{"compound": "tetragonal BaNiO5PdY", "space_group": "P4mm", "system": "at 5 gigapascals", "method": "r2SCAN meta-GGA", "N(E) within ~0.2 eV of E_F [states/eV per atom]": 0.259}
{"compound": "trigonal Ni2PdSn2", "space_group": "P3m1", "system": "(0001) biaxial strain, ε = +0.5%", "method": "HSE06 hybrid DFT", "N(E) within ~0.2 eV of E_F [states/eV per atom]": 0.321}
{"compound": "tetragonal Co3Cr2", "space_group": "I4/mmm", "method": "MS-PBEl", "N(E) within ~0.2 eV of E_F [states/eV per atom]": 0.822}
{"compound": "monoclinic RuTa5", "space_group": "C2/m", "system": "(001) biaxial strain, ε = -0.5%", "method": "DFT (PBEsol)", "N(E) within ~0.2 eV of E_F [states/eV per atom]": 0.681, "energy difference ΔE with respect to the unstrained lattice [meV per atom]": 0.999, "average in-plane normal stress (+ tensile, − compressive) [GPa]": -1.823}
{"compound": "tetragonal Co4Cu3", "space_group": "I4/mmm", "system": "-3% axial strain in the [100] direction", "method": "vdW-DF-cx", "N(E) within ~0.2 eV of E_F [states/eV per atom]": 1.034, "spin polarization near the Fermi level [%]": -61.37, "maximum atom-resolved spin moment [Bohr magnetons]": 1.445}
{"compound": "monoclinic Ag2Au3CaMg", "space_group": "C2", "method": "HSE06 hybrid DFT", "remark": "doubtful", "N(E) within ~0.2 eV of E_F [states/eV per atom]": 0.310}
{"compound": "orthorhombic AgSc2Zn", "space_group": "Pmma", "system": "(001) biaxial strain, ε = +1.5%", "method": "optB88-vdW", "N(E) within ~0.2 eV of E_F [states/eV per atom]": 0.925}
{"compound": "tetragonal GePd4Si", "space_group": "P4/mmm", "method": "HSE06 hybrid DFT", "N(E) within ~0.2 eV of E_F [states/eV per atom]": 0.244}